| Compound | Symmetry | Theory | Result |
|---|---|---|---|
| Sc₂Ti₂N₃ | C2/m | phonons alone in r2SCAN, at 300 K | r2SCAN electron mean free path at room temperature, including any spin-orbit correction 5.7 nm; phonon contribution to the electrical resistivity at room temperature 44.53 μΩ-cm |
| Hf₂ZnC | Cmcm | the Boltzmann equation for a metal (on r2SCAN's electron-phonon coupling, with PBEsol's spin-orbit correction) | r2SCAN electron mean free path at room temperature, including any spin-orbit correction 6.7 nm; phonon contribution to the electrical resistivity at room temperature 31.47 μΩ-cm; electrical resistivity of a square nanowire 8 nm wide at room temperature (r2SCAN, with any SOC correction) 34.9 μΩ-cm; τ_Drude (300 K, r2SCAN, SOC-corrected where applicable) 11.5 fs; r2SCAN electrical resistivity anisotropy ratio (max/min, including any SOC correction) 2.23; r2SCAN electron-phonon resistivity at room temperature in the lowest-resistivity direction, including any SOC correction 24.20 μΩ-cm |
| TiGeSb | P4/nmm | the Boltzmann equation for a metal (on r2SCAN's electron-phonon coupling, with PBEsol's spin-orbit correction) | r2SCAN electron mean free path at room temperature, including any spin-orbit correction 7.2 nm; ρph(300 K) from r2SCAN with any SOC correction 26.63 μΩ-cm; electrical resistivity of a square nanowire 8 nm wide at room temperature (r2SCAN, with any SOC correction) 39.1 μΩ-cm; τ_Drude (300 K, r2SCAN, SOC-corrected where applicable) 11.7 fs; electrical resistivity anisotropy ratio (max/min) 3.74; phonon-limited resistivity along the most conductive direction at room temperature 20.13 μΩ-cm |
| Ac₂Cu | C2/m | the Boltzmann equation for a metal (on r2SCAN's electron-phonon coupling, with PBEsol's spin-orbit correction) | r2SCAN electron mean free path at room temperature, including any spin-orbit correction 1.8 nm; ρph(300 K) from r2SCAN with any SOC correction 132.97 μΩ-cm; electrical resistivity of a square nanowire 8 nm wide at room temperature (r2SCAN, with any SOC correction) 104.1 μΩ-cm; τ_Drude (300 K, r2SCAN, SOC-corrected where applicable) 5.0 fs; electrical resistivity anisotropy ratio (max/min) 1.97; phonon-limited resistivity along the most conductive direction at room temperature 90.19 μΩ-cm |
| Y₃P₂Se | P3̄m1 | phonons alone in r2SCAN, at 300 K | r2SCAN electron mean free path at room temperature, including any spin-orbit correction 17.2 nm; phonon contribution to the electrical resistivity at room temperature 15.97 μΩ-cm |
| V₅Ga₂C₃ | R3̄m | phonons alone in r2SCAN, at 300 K | r2SCAN electron mean free path at room temperature, including any spin-orbit correction 6.7 nm; phonon contribution to the electrical resistivity at room temperature 22.83 μΩ-cm |
| Zr3GeN | Cmcm | phonons alone in r2SCAN, at 300 K | r2SCAN electron mean free path at room temperature, including any spin-orbit correction 5.6 nm; phonon contribution to the electrical resistivity at room temperature 36.78 μΩ-cm |
| EuGe2-type barium silicide | - | phonons alone in r2SCAN, at 300 K | r2SCAN electron mean free path at room temperature, including any spin-orbit correction 9.3 nm; ρph(300 K) from r2SCAN with any SOC correction 32.24 μΩ-cm |
| TaPd₉Sn₂ | P4/mmm | the Boltzmann equation for a metal (on r2SCAN's electron-phonon coupling, with PBEsol's spin-orbit correction) | r2SCAN electron mean free path at room temperature, including any spin-orbit correction 10.1 nm; phonon contribution to the electrical resistivity at room temperature 40.19 μΩ-cm; electrical resistivity of a square nanowire 8 nm wide at room temperature (r2SCAN, with any SOC correction) 59.5 μΩ-cm; τ_Drude (300 K, r2SCAN, SOC-corrected where applicable) 27.5 fs; r2SCAN electrical resistivity anisotropy ratio (max/min, including any SOC correction) 3.33; r2SCAN electron-phonon resistivity at room temperature in the lowest-resistivity direction, including any SOC correction 30.82 μΩ-cm |
| NbRhSi | Pnma | phonons alone in r2SCAN, at 300 K | r2SCAN electron mean free path at room temperature, including any spin-orbit correction 10.3 nm; ρph(300 K) from r2SCAN with any SOC correction 51.85 μΩ-cm |
| Sc₃N₂S | P6₃/mmc | phonons alone in r2SCAN, at 300 K | r2SCAN electron mean free path at room temperature, including any spin-orbit correction 12.8 nm; phonon contribution to the electrical resistivity at room temperature 17.53 μΩ-cm |
| In₃Se₄ | R3̄m | phonons alone in r2SCAN, at 300 K | r2SCAN electron mean free path at room temperature, including any spin-orbit correction 5.1 nm; phonon contribution to the electrical resistivity at room temperature 99.30 μΩ-cm |
| Hf3GeN | Cmcm | the Boltzmann equation for a metal (on r2SCAN's electron-phonon coupling, with PBEsol's spin-orbit correction) | r2SCAN electron mean free path at room temperature, including any spin-orbit correction 5.8 nm; ρph(300 K) from r2SCAN with any SOC correction 36.74 μΩ-cm; electrical resistivity of a square nanowire 8 nm wide at room temperature (r2SCAN, with any SOC correction) 28.4 μΩ-cm; τ_Drude (300 K, r2SCAN, SOC-corrected where applicable) 12.5 fs; electrical resistivity anisotropy ratio (max/min) 3.80; phonon-limited resistivity along the most conductive direction at room temperature 20.05 μΩ-cm |
| Y₃Hf₂N₄ | C2/m | the Boltzmann equation for a metal (on r2SCAN's electron-phonon coupling, with PBEsol's spin-orbit correction) | r2SCAN electron mean free path at room temperature, including any spin-orbit correction 5.9 nm; phonon contribution to the electrical resistivity at room temperature 58.83 μΩ-cm; electrical resistivity of a square nanowire 8 nm wide at room temperature (r2SCAN, with any SOC correction) 66.9 μΩ-cm; τ_Drude (300 K, r2SCAN, SOC-corrected where applicable) 10.8 fs; r2SCAN electrical resistivity anisotropy ratio (max/min, including any SOC correction) 2.39; r2SCAN electron-phonon resistivity at room temperature in the lowest-resistivity direction, including any SOC correction 41.68 μΩ-cm |
| LaIn4 | Imma | phonons alone in r2SCAN, at 300 K | r2SCAN electron mean free path at room temperature, including any spin-orbit correction 5.7 nm; ρph(300 K) from r2SCAN with any SOC correction 38.39 μΩ-cm |
| FeSi-type TcSi | - | phonons alone in r2SCAN, at 300 K | r2SCAN electron mean free path at room temperature, including any spin-orbit correction 2.4 nm; ρph(300 K) from r2SCAN with any SOC correction 67.33 μΩ-cm |
| KAuCd₂ | R3m | the Boltzmann equation for a metal (on r2SCAN's electron-phonon coupling, with PBEsol's spin-orbit correction) | r2SCAN electron mean free path at room temperature, including any spin-orbit correction 8.8 nm; ρph(300 K) from r2SCAN with any SOC correction 20.62 μΩ-cm; electrical resistivity of a square nanowire 8 nm wide at room temperature (r2SCAN, with any SOC correction) 24.3 μΩ-cm; Drude transport lifetime τtr at room temperature 8.9 fs; r2SCAN electrical resistivity anisotropy ratio (max/min, including any SOC correction) 7.98; r2SCAN electron-phonon resistivity at room temperature in the lowest-resistivity direction, including any SOC correction 14.60 μΩ-cm |
| Y2MgZn3 | P-3m1 | phonons alone in r2SCAN, at 300 K | r2SCAN electron mean free path at room temperature, including any spin-orbit correction 3.4 nm; phonon contribution to the electrical resistivity at room temperature 66.94 μΩ-cm |
| MgNiSi₂ | P2₁/m | phonons alone in r2SCAN, at 300 K | r2SCAN electron mean free path at room temperature, including any spin-orbit correction 11.5 nm; phonon contribution to the electrical resistivity at room temperature 12.60 μΩ-cm |
| Pd₃Se₈ | R3̄ | phonons alone in r2SCAN, at 300 K | r2SCAN electron mean free path at room temperature, including any spin-orbit correction 2.9 nm; ρph(300 K) from r2SCAN with any SOC correction 97.85 μΩ-cm |
| Nb₃Mo | Fm3̄m | phonons alone in r2SCAN, at 300 K | r2SCAN electron mean free path at room temperature, including any spin-orbit correction 4.8 nm; phonon contribution to the electrical resistivity at room temperature 11.73 μΩ-cm |
| AgSn₄Se₈ | R3̄m | the Boltzmann equation for a metal (on r2SCAN's electron-phonon coupling, with PBEsol's spin-orbit correction) | r2SCAN electron mean free path at room temperature, including any spin-orbit correction 6.9 nm; ρph(300 K) from r2SCAN with any SOC correction 76.77 μΩ-cm; electrical resistivity of a square nanowire 8 nm wide at room temperature (r2SCAN, with any SOC correction) 110.0 μΩ-cm; Drude transport lifetime τtr at room temperature 9.75 fs; r2SCAN electrical resistivity anisotropy ratio (max/min, including any SOC correction) 2.17; r2SCAN electron-phonon resistivity at room temperature in the lowest-resistivity direction, including any SOC correction 62.99 μΩ-cm |
| Ti₃SiN₂ | P6₃/mmc | phonons alone in r2SCAN, at 300 K | r2SCAN electron mean free path at room temperature, including any spin-orbit correction 3.5 nm; phonon contribution to the electrical resistivity at room temperature 52.74 μΩ-cm |
| Li₄RhH₄ | I4/m | phonons alone in r2SCAN, at 300 K | r2SCAN electron mean free path at room temperature, including any spin-orbit correction 14.3 nm; phonon contribution to the electrical resistivity at room temperature 15.63 μΩ-cm |
| Hf2Ge | I4/mcm | the Boltzmann equation for a metal (on r2SCAN's electron-phonon coupling, with PBEsol's spin-orbit correction) | r2SCAN electron mean free path at room temperature, including any spin-orbit correction 9.4 nm; ρph(300 K) from r2SCAN with any SOC correction 24.46 μΩ-cm; electrical resistivity of a square nanowire 8 nm wide at room temperature (r2SCAN, with any SOC correction) 21.3 μΩ-cm; τ_Drude (300 K, r2SCAN, SOC-corrected where applicable) 14.3 fs; electrical resistivity anisotropy ratio (max/min) 2.54; phonon-limited resistivity along the most conductive direction at room temperature 14.58 μΩ-cm |
| Mg₂Tl | P6̄2m | the Boltzmann equation for a metal (on r2SCAN's electron-phonon coupling, with PBEsol's spin-orbit correction) | r2SCAN electron mean free path at room temperature, including any spin-orbit correction 6.7 nm; ρph(300 K) from r2SCAN with any SOC correction 26.84 μΩ-cm; electrical resistivity of a square nanowire 8 nm wide at room temperature (r2SCAN, with any SOC correction) 21.3 μΩ-cm; Drude transport lifetime τtr at room temperature 7.56 fs; r2SCAN electrical resistivity anisotropy ratio (max/min, including any SOC correction) 2.96; r2SCAN electron-phonon resistivity at room temperature in the lowest-resistivity direction, including any SOC correction 14.98 μΩ-cm |
| SrCa₂Si₆ | C2/m | phonons alone in r2SCAN, at 300 K | r2SCAN electron mean free path at room temperature, including any spin-orbit correction 17.8 nm; ρph(300 K) from r2SCAN with any SOC correction 25.44 μΩ-cm |
| C49 HfSi2 | Cmcm | the Boltzmann equation for a metal (on r2SCAN's electron-phonon coupling, with PBEsol's spin-orbit correction) | r2SCAN electron mean free path at room temperature, including any spin-orbit correction 13.4 nm; ρph(300 K) from r2SCAN with any SOC correction 18.20 μΩ-cm; electrical resistivity of a square nanowire 8 nm wide at room temperature (r2SCAN, with any SOC correction) 30.9 μΩ-cm; τ_Drude (300 K, r2SCAN, SOC-corrected where applicable) 18.1 fs; r2SCAN electrical resistivity anisotropy ratio (max/min, including any SOC correction) 3.18; r2SCAN electron-phonon resistivity at room temperature in the lowest-resistivity direction, including any SOC correction 12.85 μΩ-cm |
| YZrNi₂P₂ | P6₃/mmc | phonons alone in r2SCAN, at 300 K | r2SCAN electron mean free path at room temperature, including any spin-orbit correction 8.7 nm; phonon contribution to the electrical resistivity at room temperature 33.36 μΩ-cm |
| LaZnGa | C2/m | phonons alone in r2SCAN, at 300 K | r2SCAN electron mean free path at room temperature, including any spin-orbit correction 7.4 nm; ρph(300 K) from r2SCAN with any SOC correction 63.06 μΩ-cm |
| Sn₃Te | P4/mmm | the Boltzmann equation for a metal (on r2SCAN's electron-phonon coupling, with PBEsol's spin-orbit correction) | r2SCAN electron mean free path at room temperature, including any spin-orbit correction 7.2 nm; phonon contribution to the electrical resistivity at room temperature 23.43 μΩ-cm; electrical resistivity of a square nanowire 8 nm wide at room temperature (r2SCAN, with any SOC correction) 25.8 μΩ-cm; τ_Drude (300 K, r2SCAN, SOC-corrected where applicable) 5.2 fs; r2SCAN electrical resistivity anisotropy ratio (max/min, including any SOC correction) 1.24; r2SCAN electron-phonon resistivity at room temperature in the lowest-resistivity direction, including any SOC correction 20.45 μΩ-cm |
| HfNbC₂ | R3̄m | the Boltzmann equation for a metal (on r2SCAN's electron-phonon coupling, with PBEsol's spin-orbit correction) | r2SCAN electron mean free path at room temperature, including any spin-orbit correction 5.1 nm; ρph(300 K) from r2SCAN with any SOC correction 21.56 μΩ-cm; electrical resistivity of a square nanowire 8 nm wide at room temperature (r2SCAN, with any SOC correction) 34.6 μΩ-cm; Drude transport lifetime τtr at room temperature 6.67 fs; r2SCAN electrical resistivity anisotropy ratio (max/min, including any SOC correction) 1.14; r2SCAN electron-phonon resistivity at room temperature in the lowest-resistivity direction, including any SOC correction 19.77 μΩ-cm |